MoS2, sheet, two layers, turned 180°, S over a hollow / optB88-vdW / electron affinity: 4.4 eV
Cd3ZnTeSSe2 [Pm], 2 + 2 superlattice / mBJ (remark: doubtful: the cells may differ in a second way, such as a distortion that only some of them made, so their differences needn't come from the stated change) / electron effective mass: 0.19 electron masses
cubic Ca$_{2}$ScReO$_{6}$ [#225] / AM05 / density of states within about 0.4 eV of the Fermi level: 0.389 states/eV per atom
BiSbSTe$_{2}$, 2D sheet, two monolayers stacked with a 180° twist, tellurium above tellurium / HSE06@PBE / calculated smallest direct gap: 1.196 eV